Crystal, Case, Functional, Remark, Relative energy of the final state (zero: separated neutral dangling bond and H₂O gas molecule) [eV]
near-interface Si dangling-bond defect backed by one Si and two O in SiO₂ on Si(111), "1.4 Å into the amorphous SiO2 from interface 1, total charge 0, reaction: Si• + H2O → Si-OH + H", HSE06, "one path at one site in one model; the bonds that change differ from those named; the released atom ends up bonded, not free; an end point may not be fully relaxed; the path dips below its end; only one step of a longer route, starting from an intermediate; not checked against measurements", -0.93